When an O atom (bonded to 1 In, 1 Ga and 1 Zn; 3.92 Å from the defect) at interstitial H (charge -1; as H on metal; nearest metals Zn at 1.8 Å, In at 1.9 Å, In at 2.8 Å, Ga at 2.8 Å and In at 3.1 Å) in amorphous InGaZnO4 with a low mass density of 5.24 g cm⁻³ is calculated with r2SCAN meta-GGA (remark: such values missed their lab check; a learned potential made the glass; usually not the lowest form at this charge; the sign means little, as η is near 1), the C_Q(¹⁷O) is 4.42 MHz and the EFG asymmetry parameter η is 0.90.